Computed values

According to r²SCAN, a vacancy on the C site near the interface of SiO2 on the polar faces of 4H-polytype SiC, model 3 (1.2 Å deep in 4H-SiC from interface 1, SiO2 on the (0001) Si face, 4-fold Si-coordinated site) (remark: one site in one model; not converged with the cell's size; the same calculation in HSE06 missed its lab check) has a thermodynamic transition level ε(-1/-2) relative to the 4H-SiC valence band maximum of 2.49 eV.